DFT results

AgCo3Ru [#160], at 2 GPa by PBEsol+DMFT -> max. long-lived d moment (PM state) 1.179 Bohr magnetons, largest unscreened (instantaneous) d-shell local moment 1.733 Bohr magnetons, effective mass enhancement 2.683
titanium(IV) oxide(B) by PBEsol+DMFT -> max. long-lived d moment (PM state) 0.037 Bohr magnetons, largest unscreened (instantaneous) d-shell local moment 1.175 Bohr magnetons
C2P2Ti3V [#156] by PBEsol+DMFT -> max. long-lived d moment (PM state) 0.199 Bohr magnetons, largest unscreened (instantaneous) d-shell local moment 1.787 Bohr magnetons, effective mass enhancement 1.141
karrooite (magnesium dititanate), +1.6% biaxial strain in the (010) plane by PBEsol+DMFT -> max. long-lived d moment (PM state) 0.038 Bohr magnetons, largest unscreened (instantaneous) d-shell local moment 1.163 Bohr magnetons
Co4CuSe8 [#216], -1% biaxial strain in the (111) plane by PBEsol+DMFT -> max. long-lived d moment (PM state) 0.098 Bohr magnetons, largest unscreened (instantaneous) d-shell local moment 1.357 Bohr magnetons, effective mass enhancement 1.157
Mg2MnN3 [#2] by PBEsol+DMFT -> max. long-lived d moment (PM state) 0.804 Bohr magnetons, largest unscreened (instantaneous) d-shell local moment 1.956 Bohr magnetons, effective mass enhancement 2.103
V2Sn2S5Se3 [Pm] by PBEsol+DMFT -> max. long-lived d moment (PM state) 0.843 Bohr magnetons, largest unscreened (instantaneous) d-shell local moment 1.927 Bohr magnetons, effective mass enhancement 1.627
FePt5 [#12], +2% biaxial strain in the (100) plane by PBEsol+DMFT -> max. long-lived d moment (PM state) 2.868 Bohr magnetons, largest unscreened (instantaneous) d-shell local moment 3.012 Bohr magnetons
perovskite O3SrV, +6.75% shear strain between [110] and [001] by PBEsol+DMFT -> max. long-lived d moment (PM state) 0.403 Bohr magnetons, largest unscreened (instantaneous) d-shell local moment 1.576 Bohr magnetons, effective mass enhancement 1.636
FeLuSi [#139] by PBEsol+DMFT -> max. long-lived d moment (PM state) 0.311 Bohr magnetons, largest unscreened (instantaneous) d-shell local moment 1.711 Bohr magnetons, effective mass enhancement 1.371
MnCu2Zn [P4/mmm], -1.5% biaxial strain in the (001) plane, other dimensions held by PBEsol+DMFT -> max. long-lived d moment (PM state) 3.127 Bohr magnetons, largest unscreened (instantaneous) d-shell local moment 3.362 Bohr magnetons
FeLa2OsSi4 [#38] by PBEsol+DMFT -> max. long-lived d moment (PM state) 0.481 Bohr magnetons, largest unscreened (instantaneous) d-shell local moment 1.753 Bohr magnetons, effective mass enhancement 1.280